Simulation summary

Calculations on the etch step (*O)2SiCl2 + Cl2(g) → (*O)SiCl3 + *OCl (Cl2 breaking the Si-O back bond; once the site has reacted with 1 HCl) on a-SiO2 (4.1 OH/nm²) (Si center, neighbors before reaction O (1.60 Å), O (1.61 Å), Cl (2.03 Å) and Cl (2.04 Å), scission of the 1.61 Å bond, 1.45 nm² cell) with r²SCAN+rVV10 (remark: not checked against measurements; one patch of a glass that a learned potential made; one site of one small amorphous model; the surface is metastable, as it has a lower form) yield an adsorption energy before reaction (negative if bound) of -0.47 eV and a reaction energy (from the separated reactants to the product) of 0.94 eV.

With r²SCAN, we obtain for an O atom (neighbours Ga at 1.94 Å (which has 5 O), In at 2.13 Å (5 O), Ga at 2.15 Å (5 O), In at 2.18 Å (6 O); 2.41 Å from the defect) at an O vacancy holding one H (charge +1; as H on metal; the missing O was bonded to 1 In, 2 Ga and 1 Zn; nearest metals Ga at 1.8 Å, Zn at 2.1 Å, Ga at 2.3 Å, In at 2.4 Å and Ga at 3.5 Å) in amorphous In-Ga-Zn-O (In:Ga:Zn = 1:4:1) (remark: not checked against measurements; a learned potential made the glass; without the cell's charged background, about 0.2 eV higher per unit of positive charge; with the core hole its sign may differ) an initial-state O 1s binding-energy shift (relative to its element's mean in the defect-free film) of 0.54 eV and an initial-state O 1s binding-energy shift (relative to the same atom without the defect) of 0.39 eV.

Calculations on a Zn atom (neighbours O at 1.94, 1.96 and 2.22 Å; H at 1.60 Å; nearest metal In at 2.79 Å; 1.6 Å from the defect) at an O vacancy with one H 2.9 Å away (charge -1; as H on metal; the missing O was bonded to 3 In and 1 Zn; the metals nearest to the vacant site are In at 1.9 Å, In at 2.1 Å, Zn at 2.2 Å, In at 2.2 Å and In at 3.6 Å) in amorphous In-Ga-Zn oxide (In:Ga:Zn = 4:1:1) with HSE06 on r²SCAN geometries (remark: such values missed their lab check; a learned potential made the glass; it may ionize in a larger cell; metals trap two of the electrons, and in HSE06 such forms are almost never as stable as charge +1) yield a quadrupole coupling C_Q of ⁶⁷Zn of 26.5 MHz and a field-gradient asymmetry η of 0.19.

With DD-r²SCAN, we obtain for a complex of Zr replacing In and Mg replacing In (ZrIn–MgIn) in c-diindium trioxide (lowest formation energy configuration for each q) (remark: not checked against measurements) a relaxation volume (charge 0) of -4.8 Å³, a slope of the formation energy with tensile biaxial strain in the (001) plane (charge 0, minimum over orientations) of 49 meV/%, a slope of the formation energy with tensile biaxial strain in the (001) plane (charge 0, maximum over orientations) of 61 meV/%, a slope of the formation energy with tensile strain under uniaxial stress along [110] (charge 0, minimum over orientations) of 11 meV/% and a slope of the formation energy with tensile strain under uniaxial stress along [110] (charge 0, maximum over orientations) of 25 meV/%.

Calculations on S diffusion along the coincidence interface of Cu(111) with two sheets of 2H-MoS2 (commensurate 19:12 interface supercell, rotated 6.6°, MoS2 strained -0.2%/-0.2%) with r²SCAN+rVV10 (remark: the same calculation in r2SCAN missed its lab check; an idealized interface) yield an energy of the substitutional S above the most stable state of S there of 0.00 eV and an energy of the pair of substitutional S and a vacancy on Cu sites above the most stable state of S there of 0.12 eV.

With r²SCAN+rVV10, we obtain for ZrO2 (polar orthorhombic, No. 29) doped with Mg and Ta on 6.25% and 12.5% of the cation sites respectively (stress-free, one Zr26Ta4Mg2O64 SQS, homogeneous ferroelectric reversal along the tetragonal-mediated path) a volume per cation site (at the transition state) of 33.60 Å³ and a calculated band gap (at the transition state) of 4.12 eV.

Calculations on the reaction O-BCl2* + H2O → O-BCl(OH)* + HCl (co-reactant's ligand exchange; following O-H* + BCl3 → O-BCl2* + HCl; the grafted B is bonded to one O of the surface) on hydroxylated α-phase Al2O3(0001) at 15.3 bridging OH per nm² (in-plane supercell area of 1.37 nm²) with r²SCAN+rVV10 yield a zero-point correction to the activation barrier (from the adsorbed state) of -0.02 eV, a zero-point correction to the transition-state energy (relative to the separated reactants) of 0.07 eV, a zero-point correction to the adsorption energy before reaction of 0.09 eV and a zero-point correction to the reaction energy (from the separated reactants to the separated products) of 0.01 eV.

Calculations on a complex of F replacing C and a C-on-Si antisite (FC–CSi) in 4H-carborundum (hk configuration, Si(h) and C(k) sites, total magnetic moment 1 μ_B for q = +2 and 0 μ_B for q = +1) with HSE (remark: may be a broken-symmetry spin state; one vibration describes it poorly; such values missed their lab check) yield a Huang Rhys factor (charge +2, from the geometry of charge +1) of 15, an effective phonon energy (charge +2, along the +2/+1 configuration coordinate) of 30 meV, a Huang Rhys factor (charge +1, from the geometry of charge +2) of 8.1, an effective phonon energy (charge +1, along the +2/+1 configuration coordinate) of 38 meV and an emission width at 0 K (hole capture at charge +1) of 0.30 eV.

With HSE, we obtain for Be replacing Al (BeAl) in wurtzite aluminium nitride (charge 0, spin 1/2, about C3v symmetry, nucleus: N with 4 Al at 1.89 to 1.90 Å, 2.88 Å from the atom with the most spin, mean of 3 alike) a net p spin on the atom (in its PAW sphere) of 0.031 electrons.

With r²SCAN, we obtain for N diffusion along the Σ5(210)[001] symmetric tilt GB in bcc Mo (remark: this method missed its lab check) an activation energy including any defect formation (along [1-20]) of 1.75 eV.

Calculations on rutile-type TiO2 with 2 substitutional Al on the Ti sublattice and 1 vacancy on the O sublattice per 8-formula-unit cell (lowest-energy configuration found, (110) film epitaxially strained to RuO2, space group Cm, axes of the ideal rutile cell with a ≤ b) with GGA-PBEsol (remark: not checked against measurements; the film keeps a shear from its dopants' order) yield a lattice constant a of 4.471 Å, a lattice constant b of 4.471 Å and a lattice constant c of 3.094 Å.

Calculations on a missing Sn atom (VSn) in rutile tin(IV) oxide in P4_2/mnm, tetragonal (spin state with total moment 0 μB for defect charge 0 and 1 μB for defect charge -1, metastable form of the defect at charge 0) with HSE (remark: the same atoms are lower as another defect) yield a transition level above valence band (0/-1) of 1.42 eV and a transition level below conduction band (0/-1) of 1.44 eV.